Computed values

Within DD-PBE0 on HSE06 geometries, a hafnium–germanium defect pair (Hf(Zr)–Ge(Zr)) in m-ZrO2 (charge +1, spin 1/2, about C1 symmetry, nucleus: Zr with 7 O at 2.03 to 2.22 Å, 2.22 Å from the atom with the most spin) is found to have a CQ(⁹¹Zr) of -35.9 MHz and a spin density integrated over the atom's Voronoi cell of -0.011 electrons.